Computed values

Compound & Space group & Case & Functional & Remark & Result \\
\hline
amorphous Al2O3 on amorphous InGaZnO4 & - & Al atom (bonded to 4 O at 1.77 to 1.96 Å and 1 F at 1.78 Å; bonded to the added F; 3.3 Å into the amorphous Al2O3 from the other interface) at an O vacancy with added 2 F (charge 0; 5.6 Å into the amorphous Al2O3 from the interface) in a stack & HSE06 ΔSCF & atoms' shifts narrowly missed their lab check; one small model of the interface; the frozen core made Al's shifts 12% off in test molecules & core-level Al 2p binding-energy shift (relative to the same atom without the defect) 0.50 eV \\
bare m-ZrO$_2$(001) surface & - & ordered monolayer of the phosphonic acid C10H6F17O3P (R-PO(OH)2 → RPO3H* + H*, R = 1H,1H,2H,2H-perfluorodecyl, H* on a surface anion) & r²SCAN+rVV10 on rev-vdW-DF2 geometries & not checked against measurements; the surface may rebuild to a lower form; a small difference, which magnifies errors; at one density or more, protons moved, so the layer isn't quite the equation's product; at one density or more, includes a rearrangement of the surface; at one density or more, the reference surface relaxed to a lower form & reaction energy per added molecule (on going from 1.86 to 2.48 per nm², negative if favourable) -4.0 eV \\
Ir growth on Ir(211) by thermal ALD with sequential exposures to Ir(hexafluoroacetylacetonate)(CO)$_2$ and H$_2$ & - & doses: 10 Pa for 2 s then 100 Pa for 10 s, with 5 s purges, hfac: hexafluoroacetylacetonate & a mean-field microkinetic model on r²SCAN+rVV10//rev-vdW-DF2 (worse than guessing on published processes) & this model missed its lab check; every site acts as a step edge in the model; the precursor already loosens a ligand as it lands; the model has no sink for the precursor's carbon, so any that stays limits growth; self-limited growth & net Ir growth per cycle (200 °C) 4.3 atoms/nm²; net Ir growth per cycle (300 °C) 5.9 atoms/nm²; net Ir growth per cycle (400 °C) 4.3 atoms/nm² \\
4H-SiC & P63mc & Ti on Si's site next to a vacancy of Si, on the hexagonal site of Si and the quasi-cubic site of Si, net spin 2 μB at charge -2 and 1 μB at charge -3 & HISS & such barriers missed their lab check, and real ones can be far lower & Marcus capture barrier (electron capture at charge -2) 0.02 eV \\
uncharged aqueous species [Ta(C$_5$H$_9$NO$_2$)(OH)$_5$] & - & octahedral, singlet, ligand bound by 1 carboxyl O, protonated at amine N; ligand, in any protonation state: L-prolinate & ωB97M-V/SMD//B3LYP-D4 with no outer waters & - & Wiberg bond order from Ta to the ligand's carboxyl O 0.35; lowest Wiberg bond order from Ta to hydroxide 0.73; highest Wiberg bond order from Ta to hydroxide 0.88 \\
solid Co(C7H10N2)2(C8H5F3NO)2 (C7H10N2 has SMILES CN(C)c1ccncc1, C8H5F3NO has SMILES [O-]C(=Cc1ccccn1)C(F)(F)F) & - & molecular crystal, space group P-1, 1 formula unit per primitive cell & rev-vdW-DF2 & this method missed its lab check on differences between like compounds; melting and decomposition are ignored; this method overstates metal-organics' vapor pressures, on average over tenfold; a free molecule has an imaginary mode; a very soft mode may overstate the entropy and pressure; this functional's sublimation energies depend on the pseudopotentials & log10 of the vapor pressure in Pa (25 °C) -17.1; log10 of the vapor pressure in Pa (275 °C) 0.6; log10 of the vapor pressure in Pa (325 °C) 2.3; log10 of the vapor pressure in Pa (375 °C) 3.8; sublimation temperature at a vapor pressure of 1 Torr 591 K \\
MoO$_2$Br$_2$* → MoOBr$_2$* + O* on Mo(321) precovered with 10.8 O/nm² & - & 1.11 nm² cell & optB88-vdW//rev-vdW-DF2 & the same calculation in rev-vdW-DF2 missed its lab check on clean surfaces' barriers; the barrier may be too high, as the path starts above the reactants' lowest state; the saddle has no imaginary mode on a rigid slab; the surface itself rearranges; the layer rearranges into a higher form than its reference, and a lower one may exist & energy of the transition state relative to the gas-phase reactant -2.24 eV; energy of the transition state less that on the clean surface, both relative to the gas 3.92 eV \\
AlN & - & sulfur-gallium pair (S$_{N}$–Ga$_{Al}$), charge 0, spin 1/2, about Cs symmetry, nucleus: N with 3 Al at 1.85 to 1.89 Å and 1 Ga at 1.96 Å, 1.96 Å from the atom with the most spin, mean of 2 alike & r²SCAN on HSE06 geometries & - & quadrupole coupling eQVzz/h of ¹⁴N 0.98 MHz; net spin on the atom (in its Voronoi cell) 0.094 electrons \\
clean Al(111) surface after addition of 3.6 F/nm² & - & recoil ejection of AlF from the surface, kick along the outward normal to the group AlF as a whole with ligands that it shared with its neighbours, which has 8 Al-Al and 1 F-Al bonds to the surface and whose Al lies 3.72 Å below the highest atom, 0.83 nm² cell at 0 K, one trajectory after a recoil of 4.942 eV & r²SCAN molecular dynamics & - & kinetic energy of the AlF along the normal (at 155.97 fs) 0.25 eV; kinetic energy of the AlF along the normal (at 208.27 fs) 0.20 eV \\
NH$_2$/OH/NH-terminated a-Si$_2$N$_2$O (1.7, 3.4 and 3.4 groups/nm², respectively) & - & etch step (*N)(*O)2SiF + HF(g) → (*O)2SiF2 + *NH (HF breaking the Si-N back bond), at the Si that starts bonded to F at 1.59, O at 1.62, O at 1.62 and N at 1.70 Å, whose 1.70 Å bond breaks, 1.18 nm² cell & r²SCAN+rVV10 & not checked against measurements; its edge-sharing tetrahedra may be unusually reactive; one patch of a glass that a learned potential made; one site of one small amorphous model; the surface is metastable, as it has a lower form & reaction energy (from the separated reactants to the product) -0.77 eV \\
SiH$_3$CH$_3$/IrSi(011) (b < a < c setting, Si-terminated) with 7.6 Si/nm² preadsorbed & - & 1.57 nm² cell & optB88-vdW//rev-vdW-DF2 & the same calculation in rev-vdW-DF2 missed its lab check on clean surfaces & adsorption energy (negative if bound) -0.45 eV \\
amorphous indium gallium oxide with an atomic In:Ga ratio of 1:2 & - & Ga atom (bonded to 5 O; to 4 O without the defect; 2.13 Å from the defect) at an O vacancy holding one H (charge -1; as H on metal; the missing O was bonded to 3 Ga; nearest metals Ga at 1.9 Å, Ga at 2.1 Å, Ga at 2.4 Å, Ga at 2.7 Å and Ga at 3.4 Å) & LAK on r²SCAN geometries & such values missed their lab check; a learned potential made the glass; it may ionize in a larger cell; metals trap two of the electrons, and in HSE06 such forms are almost never as stable as charge +1; the sign means little, as η is near 1 & quadrupole coupling C_Q of ⁷¹Ga -15.8 MHz \\